Compound & Space group & System & Theory & Remark & Electron affinity (EA) [eV] & measured \\
\hline
MgNSe$_{3}$ & R$\bar{3}$, #148 & sheet, 1L & LDA & - & 5.59 & - \\
ZnCdO$_{2}$ & Cm, #8 & (010) surface, film 8.5 angstroms in thickness & r²SCAN & - & 4.84 & - \\
SnSi2 & I41/amd & (100) surface, 8.2 Å film, hydrogen-capped & GGA-PBEsol & - & 3.75 & - \\
BP & P6$_{3}$/mmc, #194 & sheet, 2-layer stack & rev-vdW-DF2 & - & 4.91 & - \\
MoWSe$_{3}$Te & C2/m, #12 & sheet, 1L & r2SCAN+D3(BJ) & doubtful & 4.07 & - \\
alpha-PbO2-type SnO2 & Pbcn & (100) surface, 4.8 Å film & GGA-PBE & - & 6.52 & SnO2 (P42/mnm): electron affinity 4.8 eV \\
In5P3As2 & I-4m2 & (100) surface, 6.4 Å film & GGA-PBE & - & 4.44 & - \\
wurtzite CdTe & P63mc & (10-10) surface, 4.0 Å film & GGA-PBEsol & - & 3.58 & CdTe (zinc blende, F-43m): electron affinity 4.28 eV (300 K) \\
SnCs$_{2}$I$_{6}$ double perovskite & - & (111) surface, film 20.9 angstroms in thickness & r²SCAN & - & 5.33 & - \\
GaSr$_{2}$SbO$_{6}$ & I4/m, #87 & (100) surface, film 5.5 angstroms in thickness & GGA-PBEsol & - & 3.37 & - \\
SiS$_{2}$ & - & (110) film, slab thickness of about 10 Å & GGA-PBEsol & - & 4.33 & - \\
BiSnSbTe$_{4}$ & P2$_{1}$/m, #11 & sheet, 2-layer stack & rev-vdW-DF2 & - & 4.56 & - \\